Calculated properties

According to PBEsol, Sc2SeSF2 [P21/m] (2 + 2 superlattice) has an orientationally averaged effective hole mass (harmonic average) of 0.461 m0.
According to r²SCAN, Cu$_{2}$AlGaTe$_{4}$ [Pc] (superlattice with a 2 + 2 repeat) has a mean atomic volume of 27 Å3/atom.